DFT results

Crystal; Symmetry; System; Method; Remark; Formation energy [eV]
tetragonal Fe₁₁Co₅; P4/mmm, #123; neutral vacant cobalt site (Va_Co) (site 2 of 3), 32-atom cell, Fe-rich; PET-OMat-S (machine-learned potential); -; 1.81
rhombohedral Sc₇CoCl₁₂; R3̄, #148; neutral cobalt-on-chlorine antisite defect (Co_Cl) (site 1 of 2), 40-atom cell, from the pure elements; r²SCAN; -; 6.26
tetragonal TiNi₆Zn; P4/mmm, #123; neutral vacant titanium site (Va_Ti), 32-atom cell, from the pure elements; PET-OMat-S (machine-learned potential); -; 3.97
tetragonal HfZnGa₆; P4/mmm, #123; neutral zinc-on-hafnium antisite defect (Zn_Hf), 32-atom cell, from the pure elements; HSE; doubtful: it includes the strain energy of another functional's geometry; 2.13
hexagonal Hf₂Pt₃Ni₃; P6₃/mmc, #194; neutral vacant platinum site (Va_Pt), 48-atom cell, from the pure elements; GGA-PBEsol; -; 2.58
trigonal W₅MoN₆; P3m1, #156; neutral vacant nitrogen site (Va_N) (site 2 of 6), 48-atom cell, from the pure elements; HSE; doubtful: it includes the strain energy of another functional's geometry; 1.33
orthorhombic Ga₃AlP₂As₂; Fmm2, #42; neutral vacant gallium site (Va_Ga) (site 1 of 2), 32-atom cell, from the pure elements; GGA-PBEsol; -; 3.77
InAl2As3; Cmc21; neutral Al vacancy, 36-atom cell, from the pure elements; HSE; doubtful: it includes the strain energy of another functional's geometry; 4.85
monoclinic Na₂BiSbTe₄; P2/m, #10; neutral vacant bismuth site (Va_Bi), 32-atom cell, from the pure elements; HSE; doubtful: it includes the strain energy of another functional's geometry; 3.50
trigonal Ta₇NbC₄; P3m1, #156; neutral niobium self-interstitial (Nbᵢ), 48-atom cell, from the pure elements; GGA-PBEsol; -; 7.94
monoclinic In₃Ga₂P₄As; Cm, #8; neutral indium-on-gallium antisite defect (In_Ga) (site 1 of 2), 30-atom cell, from the pure elements; GGA-PBEsol; -; 0.33
hexagonal Sc₅As₃; P6₃/mcm, #193; neutral vacant scandium site (Va_Sc) (8-fold site), 48-atom cell, Sc-rich; r2SCAN+SOC; doubtful: it includes the strain energy of another functional's geometry; 0.70